non-crystalline In–Ga–Zn oxide with [In]:[Ga]:[Zn] = 5:1:6, In atom (neighbours O at 2.04, 2.06, 2.06 and 2.06 Å; nearest metal Zn at 3.08 Å; 2.31 Å from the defect) at an O vacancy (charge +2; the missing O was bonded to 2 In and 2 Zn; nearest metals In at 2.2 Å, Zn at 2.2 Å, Zn at 2.2 Å, In at 2.3 Å and Zn at 3.6 Å) / r2SCAN ΔSCF (remark: not checked against measurements; a learned potential made the glass; includes a lasting rearrangement of the glass; without the cell's charged background, about 0.2 eV higher per unit of positive charge) / In 3d core-level shift (CLS) from the mean In binding energy in the pristine film 0.02 eV
amorphous InGaZnO4 of low density (4.75 g/cm³), Zn atom (bonded to 4 O at 1.92 to 2.04 Å), defect-free, quenched sample 7 / LAK on r2SCAN geometries (remark: such values missed their lab check; a learned potential made the glass) / ⁶⁷Zn quadrupole coupling C_Q (eQV_zz/h) -16.0 MHz
gaseous SnMe3Cl, name: chlorotrimethyltin / ωB97M-V//ωB97X-D3(BJ) / C 2p contribution to the hole orbital after ionisation without geometry relaxation 52 % / Cl 3p contribution to the hole orbital after ionisation without geometry relaxation 30 % / Sn 5p contribution to the hole orbital after ionisation without geometry relaxation 8 % / H 1s contribution to the hole orbital after ionisation without geometry relaxation 4 % / RMS radius of the vertically ionized orbital 2.2 angstrom
α-cristobalite SiO2(101) with 4.9 Si-CH3 per nm², etch step (*O)3Si(CH3) + H2O(g) → (*O)2Si(CH3)(OH) + *OH (H2O breaking the Si-O back bond), 1.63 nm² cell / HSE06-D3(BJ)//r2SCAN+rVV10 with a CCSD(T) cluster correction (remark: not checked against measurements) / E_ads = E(surface + reactant) − E(surface) − E(reactant) -0.31 eV / product energy relative to the separated reactants 1.15 eV
gaseous Mg(NH2)(NEt2), name: amido(diethylamido)magnesium / binary-encounter-Bethe (BEB) theory on Hartree-Fock orbitals with an ωB97M-V threshold (remark: not checked against measurements) / total electron-impact ionization cross section at 8 eV 0.163 Å² / total electron-impact ionization cross section at 10 eV 0.740 Å² / total electron-impact ionization cross section at 12 eV 1.51 Å² / total electron-impact ionization cross section at 15 eV 3.24 Å² / total electron-impact ionization cross section at 20 eV 7.22 Å² / total electron-impact ionization cross section at 30 eV 13.0 Å²
clean molybdenum (110) surface, MoOCl4 adsorbed on a full inhibitor layer of butanal (bound by butanal → C4H7O* + ½ H2; 5.9 per nm²), 1.54 nm² cell / transition-state theory on r2SCAN+rVV10 (remark: not checked against measurements; each molecule is taken to wait as the bound ion; the adsorbed precursor is ionized, so this holds only at about one per cell; with estimated vibrations) / activation energy of non-dissociative desorption at 400 °C (Arrhenius) 1.95 eV / log10 A (s⁻¹), molecular desorption, 400 °C 16.6 / lg(k_des/s⁻¹), molecular desorption, T = 250 °C -2.2 / lg(k_des/s⁻¹), molecular desorption, T = 400 °C 2.0 / lg(k_des/s⁻¹), molecular desorption, T = 550 °C 4.6
gaseous AuF2, name: gold difluoride / ωB97M-V//ωB97X-D3(BJ) / energy change on structural relaxation of the anion after vertical electron attachment -0.17 eV
the gas-phase reaction [La(SH)3]2 → 2 La(SH)3 / a collision-limit estimate on r2SCAN-D4//PBE0-D3(BJ) (remark: not checked against measurements) / upper-bound log10 k(p→∞) at 200 °C, with k in s⁻¹ -8.2 / upper-bound log10 k(p→∞) at 300 °C, with k in s⁻¹ -3.3 / upper-bound log10 k(p→∞) at 400 °C, with k in s⁻¹ 0.2
pseudomorphic Pb/W(100) / r2SCAN+rVV10 / film strain from lattice mismatch, own FCC (100) reference (+ = tensile, − = compressive) -9.7 %
4H-SiC(0001), with one OH on each top Si atom, ordered monolayer of the silanetriol C18H40O3Si (O-H* + R-Si(OH)3 → O-Si(OH)2R* + H2O, R = octadecyl) / optB88-vdW on rev-vdW-DF2 geometries (remark: not checked against measurements; on the hexagonally stacked one of this polytype's two terraces; the silanes aren't cross-linked; a small difference, which magnifies errors; at one density or more, a proton has passed between the heads, so the equation gives their average form) / ΔE_rxn per additional molecule for a coverage change from 3.49 to 4.07 nm⁻² (exothermic if negative) -2.8 eV
BH3 adsorbed on Ir(211) / rev-vdW-DF2 (remark: this method missed its lab check; some starts fell apart, so it may be short-lived) / adsorbate binding energy (negative = attractive) -2.45 eV
Pca2_1 HfO2:Zr (50% of cation sites) with the dopants placed in successive adjacent cation planes perpendicular to the polar phase's c axis, stress-free, Hf16Zr16O64 cell, single domain, axis 1 the long one and 3 along the polarization as counted from fluorite / PBEsol (remark: not checked against measurements) / stiffness tensor element c44 87 GPa / stiffness tensor element c55 89 GPa / stiffness tensor element c66 128 GPa
H-precovered Si(001)-(2×1), reaction site excepted, with one Sb atom in the subsurface directly under the site, reaction Ge2H6(g) → GeH3* + GeH3* (dissociative adsorption) at the two atoms of one dimer (bare Si and bare Si), 2.36 nm² cell / transition-state theory on rev-vdW-DF2//r2SCAN+rVV10 (remark: r2SCAN+rVV10 missed its lab check on barriers) / log₁₀ of the first-order rate constant for reaction from the adsorbed state, in s⁻¹, at 800 °C 10.2 / log₁₀ of the first-order rate constant for reaction from the adsorbed state, in s⁻¹, at 1000 °C 10.6
non-crystalline In–Ga–Zn oxide with [In]:[Ga]:[Zn] = 4:2:3, O atom (bonded to 4 In at 2.13 to 2.39 Å), defect-free, quenched sample 3 / r²SCAN (remark: such values missed their lab check; a learned potential made the glass) / ¹⁷O quadrupole coupling C_Q (eQV_zz/h) 3.20 MHz / quadrupolar asymmetry parameter η_Q 0.41
clean ruthenium (0001) surface, bis(2,4-dimethylpentadienyl)ruthenium adsorbed on a full inhibitor layer of bis(dimethylamino)dimethylsilane (bound by SiMe2(NMe2)2 → SiC6H17N2* + ½ H2; 1.9 per nm²), less one molecule per cell,, 1.57 nm² cell, gas at 10 Pa / transition-state theory on r2SCAN+rVV10 (remark: not checked against measurements; with estimated vibrations) / log10 of the equilibrium site occupancy (fraction of sites) by the intact molecule at 250 °C, neglecting reactions -4.9
amorphous Al2O3 with 7.2 OH per nm², reaction [C5H7O2]* + Ru(tmm)(CO)3 → [C5H7O2]Ru(tmm)(CO)2* + CO (Ru(tmm)(CO)3 = tricarbonyl(trimethylenemethane)ruthenium) at a full inhibitor layer of acetylacetone (enol) (bound by Hacac + OH* → C5H7O2* + H2O; 3.6 per nm²), less one molecule per cell,, 1.11 nm² cell, gas at 10 Pa / transition-state theory on r2SCAN+rVV10 (remark: not checked against measurements; an unconfirmed saddle; one patch of a glass that a learned potential made; the slab has a lower form; with estimated vibrations) / Arrhenius activation energy of the reaction from the adsorbed state at 250 °C 1.86 eV / log10 of the first-order pre-exponential factor for reaction of the adsorbed species in s⁻¹ at 250 °C 12.0 / log10 of the surface reaction rate constant relative to the adsorbed state, k in s⁻¹, T = 250 °C -6.0 / lg(k_rev/s⁻¹), T = 250 °C 5.7 / log10 of the probability of reaction per gas-surface collision at 250 °C -20.2
pristine C54-TiSi2(001), reaction MoO2Br2 → MoO2* + Br* + Br* (in which further bonds part too), 1.57 nm² cell / rev-vdW-DF2//r2SCAN+rVV10 (remark: r2SCAN+rVV10 missed its lab check on barriers; a lower path may exist; includes a rearrangement of the surface; its electronic state is in doubt; other bonds change too; the slab has a lower form) / activation energy E_a referenced to the adsorbed state 0.15 eV
Hf-substituted anatase TiO2 (1 Hf on Ti sites per 8 formula units), (101) film at -2% biaxial strain, space group Cm, the ideal anatase cell's axes / PBEsol (remark: not checked against measurements; the cell is polar, so this may be a frozen ferroelectric's response; includes local shifts around the defects) / ionic dipole moment per unit volume from formal charges 1.9 μC cm⁻²
bare RuAl (110) substrate, surface Ru atom (bonded to 6 Al and 4 Ru, and to C of the adsorbate; 0.1 Å above the adsorbate-free surface's top heavy atom; one of 2 alike) beside intact adsorbed thiophene, coverage 1.00 per nm² / PBEsol ΔSCF on r2SCAN+rVV10 geometries (remark: its lab check passed, but had no case like this; at best metastable, as a reacted form is lower) / ΔE_B(Ru 3d5/2) relative to the substrate line 0.14 eV
gaseous BeMe, name: methylberyllium / ωB97M-V//ωB97X-D3(BJ) (remark: not checked against measurements) / vertical ionization potential 7.64 eV / first adiabatic ionization energy 7.62 eV / vertical first electron affinity 0.61 eV / electron affinity E(optimized neutral) − E(optimized anion) 0.65 eV / anion VDE 0.64 eV
α-quartz GeO2, Ge-site vacancy, charge -2 / r²SCAN / net Bader charge of one oxygen atom located 1.3 Å from the centre of the defect -0.58 e / net Bader charge of one oxygen atom located 2.2 Å from the centre of the defect -1.23 e / net Bader charge of one oxygen atom located 2.3 Å from the centre of the defect -0.62 e / net Bader charge of one oxygen atom located 2.8 Å from the centre of the defect -1.26 e / net Bader charge of one germanium atom located 2.9 Å from the centre of the defect 2.48 e / net Bader charge of one oxygen atom located 3.0 Å from the centre of the defect -1.23 e
phosphosilicate glass with one P to eight Si (modelled as Si32P4O74), reaction P-O + H2 → P-H + H-O of one molecule with one P-O bond, at one 1.59 Å bond picked as typical, with the attacked P bonded to 4 O, and the leaving O to 2 P at an angle of 133° to the bond / PBE0-D3(BJ) on r2SCAN+rVV10 geometries (remark: the same calculation in r2SCAN+rVV10 missed its lab check on reaction energies; the glass is a bond-switching model) / reaction energy relative to the gas-phase molecule and the pristine glass (negative = exothermic) 0.57 eV
(110) surface of CuCl, reaction Cu(CNCH3)2* + Cl* → Cu vacancy + CuCl(CNCH3)2(g) at a top Cu atom (originally bonded to 3 Cl), 1.60 nm² cell / HSE06-D3(BJ)//r2SCAN+rVV10 (remark: not checked against measurements; the whole slab distorted, so it may not be the real surface) / desorption energy of the volatile etch product 2.68 eV
gas-phase dissociation HfF(NMe2)3 → HfF(NMe2)2 + NMe2 / B2GP-PLYP-D3(BJ)//ωB97X-D3(BJ) (remark: not checked against measurements) / bond dissociation energy at 0 K 4.17 eV